Simulation summary

[PBEsol] Sc₂AsTe in R3̄m, rhombohedral: resistivity times mean free path, ρλ (in the basal plane) = 14.03 10⁻¹⁶ Ω m², resistivity times mean free path, ρλ (along c) = 35.12 10⁻¹⁶ Ω m²
[r2SCAN+rVV10] AlLa₂Mg in P4/mmm, tetragonal: resistivity times mean free path, ρλ (in the basal plane) = 25.36 10⁻¹⁶ Ω m², resistivity times mean free path, ρλ (along c) = 15.74 10⁻¹⁶ Ω m²
[PBEsol] hcp Cu: resistivity times mean free path, ρλ (in the basal plane) = 6.505 10⁻¹⁶ Ω m², resistivity times mean free path, ρλ (along c) = 6.637 10⁻¹⁶ Ω m²
[PBEsol] PtCu2Sn2 in P-6m2: resistivity times mean free path, ρλ (in the basal plane) = 14.98 10⁻¹⁶ Ω m², resistivity times mean free path, ρλ (along c) = 17.58 10⁻¹⁶ Ω m², Poisson's ratio (Hill average) = 0.385, longitudinal speed of sound in a polycrystal = 3.925 km/s, transverse speed of sound in a polycrystal = 1.697 km/s, elastic Debye temperature = 217.7 K
[PBEsol] WP in I4₁md, tetragonal: resistivity times mean free path, ρλ (in the basal plane) = 10.91 10⁻¹⁶ Ω m², resistivity times mean free path, ρλ (along c) = 9.162 10⁻¹⁶ Ω m², energy relative to the Pnma structure = 13.03 meV/atom
[PBEsol] InAl₂Rh in I4̄m2, tetragonal: resistivity times mean free path, ρλ (in the basal plane) = 10.80 10⁻¹⁶ Ω m², resistivity times mean free path, ρλ (along c) = 14.30 10⁻¹⁶ Ω m²
[r2SCAN+rVV10] Au in Fm-3m, -1.5% biaxial strain in the (111) plane: resistivity times mean free path, ρλ (in the basal plane) = 8.346 10⁻¹⁶ Ω m², resistivity times mean free path, ρλ (along c) = 8.564 10⁻¹⁶ Ω m², mean in-plane stress, positive in tension = -2.495 GPa
[PBEsol] Pd₂La₂GeAs in P6̄m2, hexagonal: resistivity times mean free path, ρλ (in the basal plane) = 19.97 10⁻¹⁶ Ω m², resistivity times mean free path, ρλ (along c) = 23.91 10⁻¹⁶ Ω m², Poisson's ratio (Hill average) = 0.339, longitudinal speed of sound in a polycrystal = 4.241 km/s, transverse speed of sound in a polycrystal = 2.091 km/s, elastic Debye temperature = 249.4 K
[optB86b-vdW] MoAs in P6̄m2, hexagonal, uniaxially strained by -3% along [0001]: resistivity times mean free path, ρλ (in the basal plane) = 13.60 10⁻¹⁶ Ω m², resistivity times mean free path, ρλ (along c) = 9.960 10⁻¹⁶ Ω m², energy relative to the unstrained cell = 13.79 meV/atom, uniaxial stress, positive in tension = -9.135 GPa
[PBEsol] Al₃NiPtRu in P4mm, tetragonal: resistivity times mean free path, ρλ (in the basal plane) = 10.01 10⁻¹⁶ Ω m², resistivity times mean free path, ρλ (along c) = 32.22 10⁻¹⁶ Ω m², Poisson's ratio (Hill average) = 0.302, longitudinal speed of sound in a polycrystal = 5.863 km/s, transverse speed of sound in a polycrystal = 3.122 km/s, elastic Debye temperature = 440.9 K
[r²SCAN] AuNiTa₂ in P4mm, tetragonal: resistivity times mean free path, ρλ (in the basal plane) = 13.35 10⁻¹⁶ Ω m², resistivity times mean free path, ρλ (along c) = 27.30 10⁻¹⁶ Ω m²
[r2SCAN+D3(BJ)-ATM] AlZnPdRh in P4mm, tetragonal, at the lattice parameters of RhPdZnGa: resistivity times mean free path, ρλ (in the basal plane) = 11.88 10⁻¹⁶ Ω m², resistivity times mean free path, ρλ (along c) = 21.62 10⁻¹⁶ Ω m²
[PBEsol+D3] Al, uniaxially strained by -2.4% along [111]: resistivity times mean free path, ρλ (in the basal plane) = 4.906 10⁻¹⁶ Ω m², resistivity times mean free path, ρλ (along c) = 5.336 10⁻¹⁶ Ω m²
[r²SCAN] Al₃PdZr₂ in R3̄m, rhombohedral (remark: doubtful): resistivity times mean free path, ρλ (in the basal plane) = 22.13 10⁻¹⁶ Ω m²
[PBEsol] CuY₂Mg in P4/mmm, tetragonal, at the lattice parameters of MgY₂Ag: resistivity times mean free path, ρλ (in the basal plane) = 12.98 10⁻¹⁶ Ω m², resistivity times mean free path, ρλ (along c) = 18.68 10⁻¹⁶ Ω m²
[PBEsol] ZnBa₂Si in R3m, rhombohedral, at the lattice parameters of Ba₂AuSi: resistivity times mean free path, ρλ (in the basal plane) = 29.05 10⁻¹⁶ Ω m², resistivity times mean free path, ρλ (along c) = 46.19 10⁻¹⁶ Ω m²
[PBEsol] Lu₂C in P3̄m1, trigonal: resistivity times mean free path, ρλ (in the basal plane) = 15.57 10⁻¹⁶ Ω m², resistivity times mean free path, ρλ (along c) = 32.88 10⁻¹⁶ Ω m²
[optB86b-vdW] hcp Cd in P63/mmc, at 1.5 GPa: resistivity times mean free path, ρλ (in the basal plane) = 12.73 10⁻¹⁶ Ω m², resistivity times mean free path, ρλ (along c) = 11.04 10⁻¹⁶ Ω m²
[PBEsol] Y2Cu2Te in P-6m2: resistivity times mean free path, ρλ (in the basal plane) = 14.80 10⁻¹⁶ Ω m², resistivity times mean free path, ρλ (along c) = 35.56 10⁻¹⁶ Ω m², Poisson's ratio (Hill average) = 0.370, longitudinal speed of sound in a polycrystal = 4.100 km/s, transverse speed of sound in a polycrystal = 1.863 km/s, elastic Debye temperature = 221.9 K
[r²SCAN] Au₂CaSi in R3̄m, rhombohedral, at the lattice parameters of CaCu₂Si: resistivity times mean free path, ρλ (in the basal plane) = 7.002 10⁻¹⁶ Ω m², resistivity times mean free path, ρλ (along c) = 38.29 10⁻¹⁶ Ω m²
[PBEsol] ordered Pt₂Ge₀.₅Si₀.₅ in P4/mmm, tetragonal: resistivity times mean free path, ρλ (in the basal plane) = 18.07 10⁻¹⁶ Ω m², resistivity times mean free path, ρλ (along c) = 6.625 10⁻¹⁶ Ω m², Poisson's ratio (Hill average) = 0.362, longitudinal speed of sound in a polycrystal = 4.412 km/s, transverse speed of sound in a polycrystal = 2.051 km/s, elastic Debye temperature = 273.5 K
[PBEsol] AgNbTa in P4/nmm, tetragonal: resistivity times mean free path, ρλ (in the basal plane) = 10.33 10⁻¹⁶ Ω m², resistivity times mean free path, ρλ (along c) = 12.46 10⁻¹⁶ Ω m², Poisson's ratio (Hill average) = 0.367, longitudinal speed of sound in a polycrystal = 4.505 km/s, transverse speed of sound in a polycrystal = 2.066 km/s, elastic Debye temperature = 268.2 K
[r²SCAN] YLaSbTe in R3m, rhombohedral: resistivity times mean free path, ρλ (in the basal plane) = 21.66 10⁻¹⁶ Ω m², resistivity times mean free path, ρλ (along c) = 20.25 10⁻¹⁶ Ω m²
[r²SCAN] PtNb in P4/nmm, tetragonal: resistivity times mean free path, ρλ (in the basal plane) = 7.978 10⁻¹⁶ Ω m², resistivity times mean free path, ρλ (along c) = 14.15 10⁻¹⁶ Ω m²